DFT results

| Crystal | Case | Theory | Remark | Result |
|---|---|---|---|---|
| the gas-phase reaction Pt(CH3)2(cod) → Pt(CH3)2 + cod | cod: 1,5-cyclooctadiene | PBE0-D3(BJ) | not checked against measurements | reaction enthalpy at 298 K 236.7 kJ/mol; reaction entropy at 298 K and 1 bar 209 J/(mol K) |
| the gas-phase oxidative addition PtCl2(CO)2 + SiH2Cl2 → Pt(SiH2Cl)Cl3(CO)2 | - | ωB97M-V//ωB97X-D3(BJ) | this method missed its lab check on transition metals' reaction enthalpies | reaction enthalpy at 298 K 114.0 kJ/mol; Gibbs energy of reaction at 100 °C and 1 bar 171.3 kJ/mol; Gibbs energy of reaction at 200 °C and 1 bar 187.6 kJ/mol; Gibbs energy of reaction at 300 °C and 1 bar 203.8 kJ/mol; Gibbs energy of reaction at 400 °C and 1 bar 219.9 kJ/mol |
| gas-phase reaction Sc(NMe2)3 + H2O → Sc(NMe2)2(OH) + HNMe2 | - | ωB97M-V//PBE0-D3(BJ) | not checked against measurements; a structure keeps a stray imaginary mode | reaction enthalpy at 298 K -75.5 kJ/mol; Gibbs energy of reaction at 298 K and 1 bar -87 kJ/mol; Gibbs energy of reaction at 500 K and 1 bar -95 kJ/mol; Gibbs energy of reaction at 700 K and 1 bar -103 kJ/mol |
| gas-phase addition reaction of WOCl4 with SiH4 giving WH(SiH3O)Cl4 | - | r2SCAN-D4//ωB97X-D3(BJ) | not checked against measurements | reaction enthalpy at 298 K 9.9 kJ/mol |